First-principles data

## Pt3PdSe8 in R-3m
BEEF-vdW results
volume: 25.3 Å^3/atom

## gallium hydride (Ga5H9) in I4mm, P = 2 GPa
DFT (LDA) results
median photon energy hν for optical transitions: 3.504 eV

## Zn3Se2Te in I-4m2
Stillinger-Weber (force field) results
elastic modulus C44: 33.68 GPa
Poisson's ratio νH in the Hill approximation: 0.316
polycrystalline longitudinal sound velocity: 4.629 km s⁻¹
shear sound speed (polycrystalline): 2.401 km s⁻¹
Debye temperature from elastic constants: 274.6 K

## sodium barium platinum oxide (NaBa2PtO6) in P4/mmm
SevenNet-0 (machine-learned potential) results
lowest Γ-point phonon frequency excluding acoustic modes (imaginary reported as negative): -48.90 cm^-1

## intermetallic Rh6Pt in C2/m, under uniaxial strain of +1.6% in the [010] direction
DFT-r2SCAN results
unit cell dimension a: 8.497 Å
b lattice parameter: 3.880 Å
lattice parameter c: 6.016 Å
D_calc: 13.74 g/cm³
⟨dNN⟩: 2.665 Å
minimum first-shell distance around Rh: 2.651 Å

## intermetallic BaPt4Ag in F-43m
DFT-PBEsol results
volume: 18.8 Å^3/atom

## barium gallium selenide (BaGa2Se4) in Cccm, (010) biaxial strain, ε = +0.75%
SCAN results
CBM effective mass: 0.39 mₑ

## intermetallic Mn2CoMg in F-43m
BEEF-vdW results
remark: doubtful
D(E) averaged from about 0.2 eV below to about 0.2 eV above EF: 0.941 states/eV per atom
average vF: 1.718 10⁵ m/s
spin polarisation near the Fermi level: 82.08 %
maximum local spin moment: 3.118 μB

## intermetallic Au4Ag2Li3 in C2/m
PET-OMat-S (machine-learned potential) results
lowest Γ-point phonon frequency excluding acoustic modes (imaginary reported as negative): 55.09 cm^-1

## CeAu2Si2 in I4/mmm
r2SCAN+SOC results
calculated band gap Eg: 0.00 eV
measured: band gap = 0 eV (a metal, no gap)

## intermetallic Ca2Al3Ga5 in Amm2
DFT-r2SCAN results
unit cell dimension a: 6.172 Å
b lattice parameter: 6.170 Å
lattice parameter c: 10.73 Å
D_calc: 4.142 g/cm³
⟨dNN⟩: 2.705 Å
minimum first-shell distance around Ga: 2.480 Å

## Pt2Si3 in P63/mmc, at 12 GPa
LAK results
volume: 15.1 Å^3/atom